Simulation summary

harmonic transition-state theory on RPBE//rev-vdW-DF2 predicts that the reaction Al(CH3)(Cp)* → Al(Cp)* + CH3* on Al/Sc-terminated Al3Sc(111) has a log10(kf/s⁻¹) at 200 °C of 6.0, a log10(kf/s⁻¹) at 300 °C of 7.2, a log10(kf/s⁻¹) at 400 °C of 8.0 and a log₁₀(k_−1/s⁻¹), reverse step, per site with θ = 1 for each reacting adsorbate, T = 300 °C of 4.2.

harmonic transition-state theory on RPBE//rev-vdW-DF2 predicts that the reaction CHOH* → COH* + H* on Al/Co-terminated CoAl(110) (remark: no saddle, as the path falls straight to the products) has a log10(kf/s⁻¹) at 200 °C of 13.0, a log10(kf/s⁻¹) at 300 °C of 13.1, a log10(kf/s⁻¹) at 400 °C of 13.1 and a log₁₀(k_−1/s⁻¹), reverse step, per site with θ = 1 for each reacting adsorbate, T = 300 °C of 2.9.

harmonic transition-state theory on rev-vdW-DF2 predicts that the loss of one Cl atom from adsorbed MoO₂Cl to the Mo(111) surface, leaving MoO₂* and Cl* (remark: this method missed its lab check on barriers) has a log10(kf/s⁻¹) at 200 °C of 10.3, a log10(kf/s⁻¹) at 300 °C of 10.8, a log10(kf/s⁻¹) at 400 °C of 11.1 and a log₁₀(k_−1/s⁻¹), reverse step, per site with θ = 1 for each reacting adsorbate, T = 300 °C of 9.5.

harmonic transition-state theory on optB88-vdW//rev-vdW-DF2 predicts that the reaction Ti(CH3CH(CH3)O)3(NH2)* → Ti(CH3CH(CH3)OH)(CH3CH(CH3)O)2(NH)* on N/Ti-terminated TiN(100) (remark: the same calculation in rev-vdW-DF2 missed its lab check on barriers; no saddle, and the path may rise further) has a log10(kf/s⁻¹) at 200 °C of -4.0, a log10(kf/s⁻¹) at 300 °C of -0.9, a log10(kf/s⁻¹) at 400 °C of 1.2 and a lg(k_rev/s⁻¹) at 300 °C of 13.0.

harmonic transition-state theory on r2SCAN+rVV10//rev-vdW-DF2 gives AlBrCl₂* → AlBrCl* + Cl* on the Al-terminated Al₃Ti(110) surface (remark: the same calculation in rev-vdW-DF2 missed its lab check on barriers) a log10(kf/s⁻¹) at 200 °C of 10.1, a log10(kf/s⁻¹) at 300 °C of 10.5, a log10(kf/s⁻¹) at 400 °C of 10.9, a log₁₀(k_−1/s⁻¹), reverse step, per site with θ = 1 for each reacting adsorbate, T = 300 °C of 11.7 and a log10 of the fraction of gas-phase collisions with the surface that lead to reaction at 300 °C of 0.0.

harmonic transition-state theory on rev-vdW-DF2 gives the reaction RhCl(PF3)* → Rh(PF3)* + Cl* on Si-terminated MnP-type RhSi(011) (axes b < a < c) (remark: this method missed its lab check on barriers) a log10(kf/s⁻¹) at 200 °C of 9.2, a log10(kf/s⁻¹) at 300 °C of 9.8, a log10(kf/s⁻¹) at 400 °C of 10.2 and a log₁₀(k_−1/s⁻¹), reverse step, per site with θ = 1 for each reacting adsorbate, T = 300 °C of 8.5.

harmonic transition-state theory on r2SCAN+rVV10//rev-vdW-DF2 gives the surface reaction C₂H₄_ads → CH₂CH_ads + H_ads on RhAl(110), Al/Rh termination (remark: the same calculation in rev-vdW-DF2 missed its lab check on barriers) a log10(kf/s⁻¹) at 200 °C of 6.3, a log10(kf/s⁻¹) at 300 °C of 7.4, a log10(kf/s⁻¹) at 400 °C of 8.1, a log₁₀(k_−1/s⁻¹), reverse step, per site with θ = 1 for each reacting adsorbate, T = 300 °C of 8.6 and a log10 of the fraction of gas-phase collisions with the surface that lead to reaction at 300 °C of 0.0.

harmonic transition-state theory on rev-vdW-DF2 gives SiCl₂I₂(ads) → SiClI₂(ads) + Cl(ads) on Si-terminated PtSi(011) (axes b < a < c) (remark: this method missed its lab check on barriers; a pose with a barely broken bond is lower; further bonds break past the saddle) a log10(kf/s⁻¹) at 200 °C of 10.1, a log10(kf/s⁻¹) at 300 °C of 10.6 and a log10(kf/s⁻¹) at 400 °C of 11.0.

harmonic transition-state theory on rev-vdW-DF2 predicts that the reaction Rh(EtCp)* + O* → Rh(cyclo[C(CHCH3)CHCHCHCH])* + OH* on Rh(111) (remark: this method missed its lab check on barriers; the barrier may be too low, as DFT didn't follow the whole path) has a base-10 logarithm of the per-site forward rate constant in s⁻¹ at 200 °C and unit coverages of 3.1, a base-10 logarithm of the per-site forward rate constant in s⁻¹ at 300 °C and unit coverages of 4.8, a base-10 logarithm of the per-site forward rate constant in s⁻¹ at 400 °C and unit coverages of 6.0 and a log₁₀(k_−1/s⁻¹), reverse step, per site with θ = 1 for each reacting adsorbate, T = 300 °C of 5.1.

harmonic transition-state theory on optB88-vdW//rev-vdW-DF2 gives the surface reaction SiI(ads) + H(ads) → HI(ads) + Si(ads) on Si-terminated IrSi(011) (lattice parameters b < a < c) (remark: the same calculation in rev-vdW-DF2 missed its lab check on barriers; an adsorbate has partly split; no saddle, and the path may rise further) a base-10 logarithm of the per-site forward rate constant in s⁻¹ at 200 °C and unit coverages of 0.3, a base-10 logarithm of the per-site forward rate constant in s⁻¹ at 300 °C and unit coverages of 2.6 and a base-10 logarithm of the per-site forward rate constant in s⁻¹ at 400 °C and unit coverages of 4.2.

harmonic transition-state theory on rev-vdW-DF2 gives the reaction SiClOH* → SiOH* + Cl* on Mo/Si-terminated tetragonal MoSi2(110) (remark: this method missed its lab check on barriers) a log10(kf/s⁻¹) at 200 °C of 12.4, a log10(kf/s⁻¹) at 300 °C of 12.4, a log10(kf/s⁻¹) at 400 °C of 12.3 and a log₁₀(k_−1/s⁻¹), reverse step, per site with θ = 1 for each reacting adsorbate, T = 300 °C of 10.1.

harmonic transition-state theory on RPBE//rev-vdW-DF2 gives CHCHCCHCH* → CHCHC* + C₂H₂* on Si-terminated NiSi₂(111) a log10(kf/s⁻¹) at 200 °C of -5.1, a log10(kf/s⁻¹) at 300 °C of -1.9, a log10(kf/s⁻¹) at 400 °C of 0.3 and a log₁₀(k_−1/s⁻¹), reverse step, per site with θ = 1 for each reacting adsorbate, T = 300 °C of 6.1.